HgAg₂GeSe₄ (No. 31), +1% equibiaxial strain in (001); r2SCAN meta-GGA; a-axis lattice constant 8.325 Å; lattice parameter b 7.446 Å; c lattice constant 6.934 Å; density 6.218 g/cm^3; average nearest-neighbor distance 2.481 Å; shortest Hg nearest-neighbour distance 2.658 Å
Ru11Si5 (Pm-3m), on the lattice of Fe11Si5; MACE-MPA-0 (machine-learned potential); K0 567 GPa